formula  space group  functional  result
Cs2SF6  Pc  DFT (r2SCAN)  theoretical density 3.55 g/cm3; E_hull (compound itself excluded from the hull) 23 meV atom⁻¹; cohesive energy Ec 3.34 eV atom⁻¹
ScZr7Co16In8  R3m  DFT (r2SCAN)  theoretical density 8.40 g/cm3; E_hull (compound itself excluded from the hull) 105 meV atom⁻¹; cohesive energy Ec 4.53 eV atom⁻¹; total density of states (TDOS) at EF 0.36 per eV per atom